Calculated properties

formula & symmetry & case & functional & distance from the Ti atom to its nearest neighbour, P (charge 0) [Å] & displacement of the Ti atom from the lattice site (charge 0) [Å] \\
\hline
zinc-blende InP & F4̄3m & Ti on the In site (TiIn) & HSE & 2.47 & 0.07 \\